Compound  Space group  Case  Theory  Remark  Result
diamond cubic Si  Fd-3m  Au on Si's site next to Ga on Si's site, in its lowest form at each charge  HSE06  -  formation energy change ΔE_form at the VBM for defect charge -1 and a -1.5% hydrostatic change in cell volume 62 meV; formation energy change ΔE_form at the VBM for defect charge -1 and a +1.5% hydrostatic change in cell volume -64 meV; strain-induced change in formation energy of the defect in charge state -1 with the Fermi level at the valence band maximum, most favourable orientation, (001) biaxial strain of -2% -158 meV; strain-induced change in formation energy of the defect in charge state -1 with the Fermi level at the valence band maximum, most favourable orientation, (001) biaxial strain of +2% -403 meV; formation enthalpy change of the defect in charge state -1 with uniaxial loading along [110] to -1% strain, preferred orientation, Fermi energy at the valence-band edge -114 meV; formation enthalpy change of the defect in charge state -1 with uniaxial loading along [110] to +1% strain, preferred orientation, Fermi energy at the valence-band edge -161 meV
rutile GeO2  -  Rh replacing Ge (Rh_Ge), lowest-energy structure taken separately for each charge  HSE06  not checked against measurements  formation energy change ΔE_form at the VBM for defect charge -1 and a -1.5% hydrostatic change in cell volume 122 meV; formation energy change ΔE_form at the VBM for defect charge -1 and a +1.5% hydrostatic change in cell volume -114 meV; strain-induced shift in formation energy under -2% in-plane biaxial strain on (001), q = -1, E_F = E_VBM 172 meV; strain-induced shift in formation energy under +2% in-plane biaxial strain on (001), q = -1, E_F = E_VBM -84 meV; strain-induced shift in formation energy for charge state q = -1 with E_F at the valence band maximum, uniaxial stress along [100], ε = -1% 23 meV; strain-induced shift in formation energy for charge state q = -1 with E_F at the valence band maximum, uniaxial stress along [100], ε = +1% -13 meV
wurtzite GaN  -  Fe–vacancy defect pair (Fe_Ga–V_Ga), lowest-energy structure taken separately for each charge  HSE06  the spin is unsure; not checked against measurements  formation energy change ΔE_form at the VBM for defect charge -1 and a -1.5% hydrostatic change in cell volume 60 meV; formation energy change ΔE_form at the VBM for defect charge -1 and a +1.5% hydrostatic change in cell volume -76 meV; strain-induced shift in formation energy under -2% in-plane biaxial strain on (001), q = -1, E_F = E_VBM -31 meV; strain-induced shift in formation energy under +2% in-plane biaxial strain on (001), q = -1, E_F = E_VBM -289 meV; formation enthalpy change of the defect in charge state -1 with uniaxial loading along [100] to -1% strain, preferred orientation, Fermi energy at the valence-band edge -39 meV; formation enthalpy change of the defect in charge state -1 with uniaxial loading along [100] to +1% strain, preferred orientation, Fermi energy at the valence-band edge -60 meV
theta-Al2O3  #12  N–N defect pair (N_O–N_O), lowest-energy structure taken separately for each charge  HSE06  not checked against measurements  formation energy change ΔE_form at the VBM for defect charge +2 and a -1.5% hydrostatic change in cell volume 130 meV; formation energy change ΔE_form at the VBM for defect charge +2 and a +1.5% hydrostatic change in cell volume -133 meV; strain-induced shift in formation energy under -2% in-plane biaxial strain on (001), q = +2, E_F = E_VBM 152 meV; strain-induced shift in formation energy under +2% in-plane biaxial strain on (001), q = +2, E_F = E_VBM -150 meV; strain-induced shift in formation energy for charge state q = +2 with E_F at the valence band maximum, uniaxial stress along [100], ε = -1% -60 meV; strain-induced shift in formation energy for charge state q = +2 with E_F at the valence band maximum, uniaxial stress along [100], ε = +1% 62 meV
monoclinic HfO2  #14  N–N defect pair (N_O–N_O), lowest-energy structure taken separately for each charge  HSE06  not checked against measurements  formation energy change ΔE_form at the VBM for defect charge +4 and a -1.5% hydrostatic change in cell volume 140 meV; formation energy change ΔE_form at the VBM for defect charge +4 and a +1.5% hydrostatic change in cell volume -219 meV; strain-induced shift in formation energy under -2% in-plane biaxial strain on (001), q = +4, E_F = E_VBM -1 meV; strain-induced shift in formation energy under +2% in-plane biaxial strain on (001), q = +4, E_F = E_VBM -301 meV; strain-induced shift in formation energy for charge state q = +4 with E_F at the valence band maximum, uniaxial stress along [100], ε = -1% -63 meV; strain-induced shift in formation energy for charge state q = +4 with E_F at the valence band maximum, uniaxial stress along [100], ε = +1% 36 meV
zinc-blende ZnS  #216  Ag–vacancy defect pair (Ag_Zn–V_Zn), lowest-energy structure taken separately for each charge  HSE06  the pair may not be bound; not checked against measurements  formation energy change ΔE_form at the VBM for defect charge -3 and a -1.5% hydrostatic change in cell volume 0 meV; formation energy change ΔE_form at the VBM for defect charge -3 and a +1.5% hydrostatic change in cell volume -20 meV; strain-induced change in formation energy of the defect in charge state -3 with the Fermi level at the valence band maximum, most favourable orientation, (001) biaxial strain of -2% -206 meV; strain-induced change in formation energy of the defect in charge state -3 with the Fermi level at the valence band maximum, most favourable orientation, (001) biaxial strain of +2% -337 meV; formation enthalpy change of the defect in charge state -3 with uniaxial loading along [110] to -1% strain, preferred orientation, Fermi energy at the valence-band edge -132 meV; formation enthalpy change of the defect in charge state -3 with uniaxial loading along [110] to +1% strain, preferred orientation, Fermi energy at the valence-band edge -87 meV
rhombohedral LaAlO3  #167  Ca–Mg defect pair (Ca_La–Mg_Al), lowest-energy structure taken separately for each charge  HSE06  rough, as the host's stress is far from linear; the pair may not be bound; not checked against measurements  formation energy change ΔE_form at the VBM for defect charge -2 and a -1.5% hydrostatic change in cell volume 113 meV; formation energy change ΔE_form at the VBM for defect charge -2 and a +1.5% hydrostatic change in cell volume -116 meV; strain-induced shift in formation energy under +2% in-plane biaxial strain on (001), q = -2, E_F = E_VBM -441 meV; formation enthalpy change of the defect in charge state -2 with uniaxial loading along [100] to -1% strain, preferred orientation, Fermi energy at the valence-band edge -128 meV; formation enthalpy change of the defect in charge state -2 with uniaxial loading along [100] to +1% strain, preferred orientation, Fermi energy at the valence-band edge -94 meV
beta-Ga2O3  -  Be–C defect pair (Be_Ga–C_O), lowest-energy structure taken separately for each charge  HSE06  not checked against measurements  formation energy change ΔE_form at the VBM for defect charge +1 and a -1.5% hydrostatic change in cell volume 64 meV; formation energy change ΔE_form at the VBM for defect charge +1 and a +1.5% hydrostatic change in cell volume -76 meV; strain-induced shift in formation energy under -2% in-plane biaxial strain on (001), q = +1, E_F = E_VBM 18 meV; strain-induced shift in formation energy under +2% in-plane biaxial strain on (001), q = +1, E_F = E_VBM -17 meV; strain-induced shift in formation energy for charge state q = +1 with E_F at the valence band maximum, uniaxial stress along [100], ε = -1% 4 meV; strain-induced shift in formation energy for charge state q = +1 with E_F at the valence band maximum, uniaxial stress along [100], ε = +1% -9 meV
HfSiO4  I41/amd  P on Si's site next to P on Si's site, in its lowest form at each charge  HSE06  the pair may not be bound; not checked against measurements  formation energy change ΔE_form at the VBM for defect charge +2 and a -1.5% hydrostatic change in cell volume -58 meV; formation energy change ΔE_form at the VBM for defect charge +2 and a +1.5% hydrostatic change in cell volume 55 meV; strain-induced shift in formation energy under -2% in-plane biaxial strain on (001), q = +2, E_F = E_VBM 1 meV; strain-induced shift in formation energy under +2% in-plane biaxial strain on (001), q = +2, E_F = E_VBM -54 meV; formation enthalpy change of the defect in charge state +2 with uniaxial loading along [100] to -1% strain, preferred orientation, Fermi energy at the valence-band edge 5 meV; formation enthalpy change of the defect in charge state +2 with uniaxial loading along [100] to +1% strain, preferred orientation, Fermi energy at the valence-band edge -12 meV
ZnTe  F-43m  Sn on Zn's site, in its lowest form at each charge  HSE06  not checked against measurements  formation energy change ΔE_form at the VBM for defect charge +2 and a -1.5% hydrostatic change in cell volume 116 meV; formation energy change ΔE_form at the VBM for defect charge +2 and a +1.5% hydrostatic change in cell volume -112 meV; strain-induced shift in formation energy under -2% in-plane biaxial strain on (001), q = +2, E_F = E_VBM 260 meV; strain-induced shift in formation energy under +2% in-plane biaxial strain on (001), q = +2, E_F = E_VBM 53 meV; strain-induced shift in formation energy for charge state q = +2 with E_F at the valence band maximum, uniaxial stress along [110], ε = -1% 131 meV; strain-induced shift in formation energy for charge state q = +2 with E_F at the valence band maximum, uniaxial stress along [110], ε = +1% 15 meV
ZB GaAs  -  Cu–Li defect pair (Cu_Ga–Li_i), lowest-energy structure taken separately for each charge  HSE06  -  change in defect formation energy at -1.5% volumetric strain under hydrostatic deformation, charge state 0 10 meV; change in defect formation energy at +1.5% volumetric strain under hydrostatic deformation, charge state 0 -11 meV; ΔE_f at -2% biaxial strain in the (001) plane, lowest-energy defect orientation, q = 0 -53 meV; ΔE_f at +2% biaxial strain in the (001) plane, lowest-energy defect orientation, q = 0 -106 meV; formation energy at -1% strain under [110] uniaxial stress relative to the unstrained crystal, charge state 0, energetically most favourable orientation -40 meV; formation energy at +1% strain under [110] uniaxial stress relative to the unstrained crystal, charge state 0, energetically most favourable orientation -26 meV
wurtzite AlN  P63mc  C on N's site next to C on N's site, in its lowest form at each charge  HSE06  not checked against measurements  change in defect formation energy at -1.5% volumetric strain under hydrostatic deformation, charge state 0 104 meV; change in defect formation energy at +1.5% volumetric strain under hydrostatic deformation, charge state 0 -110 meV; E_form(ε_biax = -2%) − E_form(ε_biax = 0), (001) plane, q = 0 486 meV; E_form(ε_biax = +2%) − E_form(ε_biax = 0), (001) plane, q = 0 -472 meV; formation energy at -1% strain under [100] uniaxial stress relative to the unstrained crystal, charge state 0, energetically most favourable orientation 76 meV; formation energy at +1% strain under [100] uniaxial stress relative to the unstrained crystal, charge state 0, energetically most favourable orientation -102 meV
Ge-I  -  C–vacancy defect pair (C_Ge–V_Ge), lowest-energy structure taken separately for each charge  HSE06  the spin is unsure  formation energy change ΔE_form at the VBM for defect charge -1 and a -1.5% hydrostatic change in cell volume -226 meV; formation energy change ΔE_form at the VBM for defect charge -1 and a +1.5% hydrostatic change in cell volume 200 meV; strain-induced change in formation energy of the defect in charge state -1 with the Fermi level at the valence band maximum, most favourable orientation, (001) biaxial strain of -2% -556 meV; strain-induced change in formation energy of the defect in charge state -1 with the Fermi level at the valence band maximum, most favourable orientation, (001) biaxial strain of +2% 113 meV; formation enthalpy change of the defect in charge state -1 with uniaxial loading along [110] to -1% strain, preferred orientation, Fermi energy at the valence-band edge -220 meV; formation enthalpy change of the defect in charge state -1 with uniaxial loading along [110] to +1% strain, preferred orientation, Fermi energy at the valence-band edge -13 meV
cubic Y2O3  -  Al–vacancy defect pair (Al_Y–V_Y), lowest-energy structure taken separately for each charge  HSE06  not checked against measurements  formation energy change ΔE_form at the VBM for defect charge -3 and a -1.5% hydrostatic change in cell volume 61 meV; formation energy change ΔE_form at the VBM for defect charge -3 and a +1.5% hydrostatic change in cell volume -81 meV; strain-induced change in formation energy of the defect in charge state -3 with the Fermi level at the valence band maximum, most favourable orientation, (001) biaxial strain of -2% -210 meV; strain-induced change in formation energy of the defect in charge state -3 with the Fermi level at the valence band maximum, most favourable orientation, (001) biaxial strain of +2% -490 meV; formation enthalpy change of the defect in charge state -3 with uniaxial loading along [110] to -1% strain, preferred orientation, Fermi energy at the valence-band edge -114 meV; formation enthalpy change of the defect in charge state -3 with uniaxial loading along [110] to +1% strain, preferred orientation, Fermi energy at the valence-band edge -168 meV
zinc-blende GaP  F-43m  Ga on P's site, in its lowest form at each charge  HSE06  not checked against measurements  formation energy change ΔE_form at the VBM for defect charge -1 and a -1.5% hydrostatic change in cell volume 70 meV; formation energy change ΔE_form at the VBM for defect charge -1 and a +1.5% hydrostatic change in cell volume -72 meV; strain-induced change in formation energy of the defect in charge state -1 with the Fermi level at the valence band maximum, most favourable orientation, (001) biaxial strain of -2% -54 meV; strain-induced change in formation energy of the defect in charge state -1 with the Fermi level at the valence band maximum, most favourable orientation, (001) biaxial strain of +2% -319 meV; formation enthalpy change of the defect in charge state -1 with uniaxial loading along [110] to -1% strain, preferred orientation, Fermi energy at the valence-band edge -83 meV; formation enthalpy change of the defect in charge state -1 with uniaxial loading along [110] to +1% strain, preferred orientation, Fermi energy at the valence-band edge -82 meV
baddeleyite (ZrO2)  -  Nb–Sc defect pair (Nb_Zr–Sc_Zr), lowest-energy structure taken separately for each charge  HSE06  the pair may not be bound; the supercell may bias an open shell's anisotropy; not checked against measurements  formation energy change ΔE_form at the VBM for defect charge -2 and a -1.5% hydrostatic change in cell volume 42 meV; formation energy change ΔE_form at the VBM for defect charge -2 and a +1.5% hydrostatic change in cell volume -5 meV; strain-induced shift in formation energy under -2% in-plane biaxial strain on (001), q = -2, E_F = E_VBM 238 meV; strain-induced shift in formation energy under +2% in-plane biaxial strain on (001), q = -2, E_F = E_VBM -157 meV; strain-induced shift in formation energy for charge state q = -2 with E_F at the valence band maximum, uniaxial stress along [100], ε = -1% 84 meV; strain-induced shift in formation energy for charge state q = -2 with E_F at the valence band maximum, uniaxial stress along [100], ε = +1% -80 meV
4H-SiC  P63mc  Al on Si's site next to Be on Si's site, in its lowest form at each charge  HSE06  the spin is unsure; not checked against measurements  formation energy change ΔE_form at the VBM for defect charge -1 and a -1.5% hydrostatic change in cell volume 68 meV; formation energy change ΔE_form at the VBM for defect charge -1 and a +1.5% hydrostatic change in cell volume -75 meV; strain-induced shift in formation energy under -2% in-plane biaxial strain on (001), q = -1, E_F = E_VBM -95 meV; strain-induced shift in formation energy under +2% in-plane biaxial strain on (001), q = -1, E_F = E_VBM -220 meV; formation enthalpy change of the defect in charge state -1 with uniaxial loading along [100] to -1% strain, preferred orientation, Fermi energy at the valence-band edge -100 meV; formation enthalpy change of the defect in charge state -1 with uniaxial loading along [100] to +1% strain, preferred orientation, Fermi energy at the valence-band edge -78 meV
low quartz (SiO2)  -  Hf–F defect pair (Hf_Si–F_i), lowest-energy structure taken separately for each charge  HSE06  not checked against measurements  formation energy change ΔE_form at the VBM for defect charge -1 and a -1.5% hydrostatic change in cell volume 148 meV; strain-induced shift in formation energy under -2% in-plane biaxial strain on (001), q = -1, E_F = E_VBM 470 meV; formation enthalpy change of the defect in charge state -1 with uniaxial loading along [100] to -1% strain, preferred orientation, Fermi energy at the valence-band edge 72 meV
cubic InP  #216  Fe replacing In (Fe_In), lowest-energy structure taken separately for each charge  HSE06  -  change in defect formation energy at -1.5% volumetric strain under hydrostatic deformation, charge state 0 -80 meV; change in defect formation energy at +1.5% volumetric strain under hydrostatic deformation, charge state 0 76 meV; E_form(ε_biax = -2%) − E_form(ε_biax = 0), (001) plane, q = 0 -106 meV; E_form(ε_biax = +2%) − E_form(ε_biax = 0), (001) plane, q = 0 89 meV; formation energy relative to the unstrained crystal at -1% strain under [110] uniaxial stress, defect charge 0 -25 meV; formation energy relative to the unstrained crystal at +1% strain under [110] uniaxial stress, defect charge 0 23 meV
diamond (C)  -  Al–Be defect pair (Al_C–Be_C), lowest-energy structure taken separately for each charge  HSE06  -  change in defect formation energy at -1.5% volumetric strain under hydrostatic deformation, charge state 0 417 meV; change in defect formation energy at +1.5% volumetric strain under hydrostatic deformation, charge state 0 -414 meV; ΔE_f at -2% biaxial strain in the (001) plane, lowest-energy defect orientation, q = 0 830 meV; ΔE_f at +2% biaxial strain in the (001) plane, lowest-energy defect orientation, q = 0 -1090 meV; formation energy at -1% strain under [110] uniaxial stress relative to the unstrained crystal, charge state 0, energetically most favourable orientation 138 meV; formation energy at +1% strain under [110] uniaxial stress relative to the unstrained crystal, charge state 0, energetically most favourable orientation -383 meV
ZrSiO4  I41/amd  La on Zr's site next to P on Si's site, in its lowest form at each charge  HSE06  the supercell may bias an open shell's anisotropy; not checked against measurements  formation energy change ΔE_form at the VBM for defect charge +1 and a -1.5% hydrostatic change in cell volume 350 meV; formation energy change ΔE_form at the VBM for defect charge +1 and a +1.5% hydrostatic change in cell volume -346 meV; strain-induced shift in formation energy under -2% in-plane biaxial strain on (001), q = +1, E_F = E_VBM 646 meV; strain-induced shift in formation energy under +2% in-plane biaxial strain on (001), q = +1, E_F = E_VBM -586 meV; formation enthalpy change of the defect in charge state +1 with uniaxial loading along [100] to -1% strain, preferred orientation, Fermi energy at the valence-band edge 134 meV; formation enthalpy change of the defect in charge state +1 with uniaxial loading along [100] to +1% strain, preferred orientation, Fermi energy at the valence-band edge -166 meV
ordered Hf0.5Zr0.5O2  #7  Y–Y defect pair (Y_Zr–Y_Zr), alloy with ordered site occupancies, energetically preferred defect structure taken separately for each charge  HSE06  the pair may not be bound; not checked against measurements  formation energy change ΔE_form at the VBM for defect charge -2 and a -1.5% hydrostatic change in cell volume 294 meV; formation energy change ΔE_form at the VBM for defect charge -2 and a +1.5% hydrostatic change in cell volume -276 meV; strain-induced shift in formation energy under -2% in-plane biaxial strain on (001), q = -2, E_F = E_VBM 466 meV; strain-induced shift in formation energy under +2% in-plane biaxial strain on (001), q = -2, E_F = E_VBM -402 meV; strain-induced shift in formation energy for charge state q = -2 with E_F at the valence band maximum, uniaxial stress along [100], ε = -1% 17 meV; strain-induced shift in formation energy for charge state q = -2 with E_F at the valence band maximum, uniaxial stress along [100], ε = +1% -14 meV
zinc-blende CdTe  #216  F–vacancy defect pair (F_Te–V_Cd), lowest-energy structure taken separately for each charge  HSE06  not checked against measurements  formation energy change ΔE_form at the VBM for defect charge -1 and a -1.5% hydrostatic change in cell volume -116 meV; formation energy change ΔE_form at the VBM for defect charge -1 and a +1.5% hydrostatic change in cell volume 88 meV; strain-induced change in formation energy of the defect in charge state -1 with the Fermi level at the valence band maximum, most favourable orientation, (001) biaxial strain of -2% -237 meV; strain-induced change in formation energy of the defect in charge state -1 with the Fermi level at the valence band maximum, most favourable orientation, (001) biaxial strain of +2% -53 meV; formation enthalpy change of the defect in charge state -1 with uniaxial loading along [110] to -1% strain, preferred orientation, Fermi energy at the valence-band edge -103 meV; formation enthalpy change of the defect in charge state -1 with uniaxial loading along [110] to +1% strain, preferred orientation, Fermi energy at the valence-band edge -13 meV
A-La2O3  -  Hf–Hf defect pair (Hf_La–Hf_La), lowest-energy structure taken separately for each charge  HSE06  depends on the cell's size; not checked against measurements  formation energy change ΔE_form at the VBM for defect charge +2 and a -1.5% hydrostatic change in cell volume -53 meV; formation energy change ΔE_form at the VBM for defect charge +2 and a +1.5% hydrostatic change in cell volume 30 meV; strain-induced shift in formation energy under -2% in-plane biaxial strain on (001), q = +2, E_F = E_VBM -510 meV; strain-induced shift in formation energy under +2% in-plane biaxial strain on (001), q = +2, E_F = E_VBM 518 meV; formation enthalpy change of the defect in charge state +2 with uniaxial loading along [100] to -1% strain, preferred orientation, Fermi energy at the valence-band edge -5 meV; formation enthalpy change of the defect in charge state +2 with uniaxial loading along [100] to +1% strain, preferred orientation, Fermi energy at the valence-band edge 42 meV